DFT results

At the PBE0 level, Cs2 F6 Pb1 (space group P-3m1, no. 164) shows an elastic constant C33 of 24.43 GPa, an elastic constant C44 of 8.00 GPa, a Poisson's ratio (Hill average) of 0.302, a longitudinal speed of sound in a polycrystal of 2.405 km/s, a transverse speed of sound in a polycrystal of 1.282 km/s and an elastic Debye temperature of 155.0 K.

According to r2SCAN, CaZn2GaSi (space group I4mm) has an elastic constant C33 of 160.7 GPa, an elastic constant C44 of 60.34 GPa, a Poisson's ratio (Hill average) of 0.205, a longitudinal speed of sound in a polycrystal of 5.415 km/s, a transverse speed of sound in a polycrystal of 3.299 km/s and an elastic Debye temperature of 412.5 K.